SrZrNbIr2 [I-4m2] was studied in r²SCAN, where its reflectivity for light of wavelength 450 nm equals 43 %, its reflectivity for light of wavelength 550 nm equals 40 %, its reflectivity for light of wavelength 633 nm equals 42 % and its reflectivity for light of wavelength 650 nm equals 42 %.

CaAu$_{2}$Al$_{3}$ [C2/m] was studied in r²SCAN, where its reflectivity for light of wavelength 450 nm equals 52 %, its reflectivity for light of wavelength 550 nm equals 56 %, its reflectivity for light of wavelength 633 nm equals 63 % and its reflectivity for light of wavelength 650 nm equals 65 %.

Within r²SCAN, CrRhZnGa [F$\bar{4}$3m] is found to have a reflectivity for light of wavelength 450 nm of 46 %, a reflectivity for light of wavelength 550 nm of 48 %, a reflectivity for light of wavelength 633 nm of 45 % and a reflectivity for light of wavelength 650 nm of 44 %.

Within r²SCAN, CaScIn [Pnma] is found to have a reflectivity for light of wavelength 450 nm of 49 %, a reflectivity for light of wavelength 550 nm of 60 %, a reflectivity for light of wavelength 633 nm of 58 % and a reflectivity for light of wavelength 650 nm of 58 %.

Within r²SCAN, YPt4CuAl2 [R-3m] is found to have a reflectivity for light of wavelength 450 nm of 53 %, a reflectivity for light of wavelength 550 nm of 65 %, a reflectivity for light of wavelength 633 nm of 66 % and a reflectivity for light of wavelength 650 nm of 67 %.

AlSnS$_{2}$ [R$\bar{3}$m] was studied in r²SCAN, where its reflectivity for light of wavelength 450 nm equals 33 %, its reflectivity for light of wavelength 550 nm equals 44 %, its reflectivity for light of wavelength 633 nm equals 44 % and its reflectivity for light of wavelength 650 nm equals 43 %.

Within r²SCAN, Ba$_{2}$Zn$_{4}$SnSi$_{3}$ [P$\bar{4}$m2] is found to have a reflectivity for light of wavelength 450 nm of 56 %, a reflectivity for light of wavelength 550 nm of 50 %, a reflectivity for light of wavelength 633 nm of 48 % and a reflectivity for light of wavelength 650 nm of 48 %.

Ca$_{4}$Zn$_{3}$Sn [R$\bar{3}$m] was studied in r²SCAN, where its reflectivity for light of wavelength 450 nm equals 52 %, its reflectivity for light of wavelength 550 nm equals 56 %, its reflectivity for light of wavelength 633 nm equals 58 % and its reflectivity for light of wavelength 650 nm equals 58 %.

PdRh3Te6 [R3] was studied in r²SCAN, where its reflectivity for light of wavelength 450 nm equals 53 %, its reflectivity for light of wavelength 550 nm equals 52 %, its reflectivity for light of wavelength 633 nm equals 50 % and its reflectivity for light of wavelength 650 nm equals 50 %.

YCu$_{6}$Au$_{6}$ [Immm] was studied in r²SCAN, where its reflectivity for light of wavelength 450 nm equals 54 %, its reflectivity for light of wavelength 550 nm equals 60 %, its reflectivity for light of wavelength 633 nm equals 69 % and its reflectivity for light of wavelength 650 nm equals 71 %.

SrRhZn4 [Pmma] was studied in r²SCAN, where its reflectivity for light of wavelength 450 nm equals 49 %, its reflectivity for light of wavelength 550 nm equals 62 %, its reflectivity for light of wavelength 633 nm equals 65 % and its reflectivity for light of wavelength 650 nm equals 65 %.

CaAgO2 [Pmma] was studied in r²SCAN, where its reflectivity for light of wavelength 450 nm equals 36 %, its reflectivity for light of wavelength 550 nm equals 42 %, its reflectivity for light of wavelength 633 nm equals 50 % and its reflectivity for light of wavelength 650 nm equals 50 %.